Computed values

## HfMoN₂ (hafnium molybdenum nitride) [P6̄m2, no. 187], neutral N monovacancy, 36-atom cell, from the pure elements
SevenNet-l3i5 (machine-learned potential) results
defect formation enthalpy ΔH_f: 2.3 eV

## niobium monoarsenide(1 1 0) surface [I4₁md, no. 109], 7.3 Å film
DFT-PBE results
work function: 4.0 eV

## HfSnO4 [P21/m], (100) surface, 11.3 Å film
TPSS results
remark: doubtful: it includes the strain energy of another functional's geometry
surface energy per unit area: 1.3 J/m^2

## WSSe [P3̄m1, no. 164], atomically thin sheet, 3 layers
PBE+D3(BJ) results
cleaving energy: 0.6 J/m^2

## CuPt-ordered Ga₂PAs(112̄0) surface, 7.8 Å film
DFT-r2SCAN results
electron affinity χ: 4.0 eV

## Ge₂PbC₃ [P3m1, no. 156], atomically thin sheet, 2 layers
DFT (LDA) results
calculated VBM–CBM gap: 0.0 eV

## TaVN (tantalum vanadium nitride) [P4/nmm, no. 129], (1 0 0) surface plane, 6.1 Å film
DFT-r2SCAN results
calculated VBM–CBM gap: 0.0 eV

## Pb₅S₃SeTe(112̄0) surface [R3m, no. 160], 4.3 Å film
DFT-PBEsol results
ionization potential: 4.8 eV